compound, symmetry, system, method, total magnetic moment per atom [μB per atom]
CoNiCu₂, P3m1, under biaxial strain of -0.8% in the (0001) plane, DFT (PBEsol), 0.45